Within one-shot HSE06 on r2SCAN+rVV10 orbitals and geometries, a slab model of the orthorhombic Pca21 HfO₂ (111) surface (free-standing, 2 cation layers) (c-axis polarization, substitution of 2 F for one O on both sides of the slab (4 per side, cell area 45 Å²)) (remark: not checked against measurements; includes the effect of the field from its faces' net charge; it may have no barrier to the lower form; only metastable) is found to have a surface excess energy per unit area, averaged over the top and bottom surfaces and referenced to the crystal and free HF and H₂O at 0 K of -0.612 J/m2, an excess energy over the bulk monoclinic (P21/c) polymorph and free HF and H₂O molecules at 0 K of -357.0 meV per cation and a total-energy change per oxygen atom of the bare film replaced by 2 F, with uptake of HF and release of H₂O (exothermic if negative) of -1.290 eV.